First-principles data

r2SCAN+rVV10 predicts that the reaction O-SiMeCl2* + NH3 → O-SiMeCl(NH2)* + HCl (co-reactant's ligand exchange; following O-H* + SiMeCl3 → O-SiMeCl2* + HCl; the grafted Si is bonded to one O of the surface) on SiO2(101) (α-cristobalite, 4.9 single silanols/nm²) (1.63 nm² surface cell) (remark: not checked against measurements) has an adsorption energy before reaction (negative if bound) of -0.74 eV, a reaction energy (from the separated reactants to the separated products) of 0.15 eV, a reaction energy (from the separated reactants to the separated products, at the best site found) of 0.09 eV, a reaction energy (from the separated reactants to the adsorbed products, before desorption) of -0.31 eV and a desorption energy of the gaseous product of 0.46 eV.